aqueous oxidation of the Si-Si bond of Si(SiH3)(PH2)(OH)-SiH3 (a cluster model of silicon with phosphorus) by peracetic acid, reactants plus 3 explicit H2O, etchant conc. 1 M, multistep oxidative route; ωB97M-V/SMD//B3LYP-D4 (remark: this method missed its lab check); Gibbs energy of the reactant complex relative to the separated reactants (25 °C): 21.3 kJ/mol; Gibbs energy of the first transition state relative to the separated reactants (Si-O forms and H transfer, 25 °C): 76.7 kJ/mol; Gibbs energy of the intermediate relative to the separated reactants (adduct, 25 °C): 70.2 kJ/mol; Gibbs energy of the second transition state relative to the separated reactants (Si-O forms, Si-Si breaks and O-O breaks, 25 °C): 88.5 kJ/mol; Gibbs energy of the product complex relative to the separated reactants (25 °C): -509.6 kJ/mol
Hf–O bond cleavage in Hf(OH)3-OHf(OH)3 (a cluster model of HfO2) by OH⁻ in aqueous solution, 1 further explicit water, etchant at 1 mol/L, hydrolysis; ωB97M-V/C-PCM//B3LYP-D4 (remark: this method missed its lab check; includes the metal's uptake of water; the metal may hold too few waters; with so few waters the separated reactants lie too high, so the etchant seems too reactive; forms with a further bridge, which can be much lower, were left out); Gibbs energy of the reactant complex relative to the separated reactants (25 °C): -164.1 kJ/mol; Gibbs energy of the transition state relative to the separated reactants (Hf-O breaks, 25 °C): -94.7 kJ/mol; Gibbs energy of the product complex relative to the separated reactants (25 °C): -86.4 kJ/mol